Calculated properties

RbMgCrF6 in P312
functional: r²SCAN
highest spin magnetic moment among all atomic sites: 2.556 μB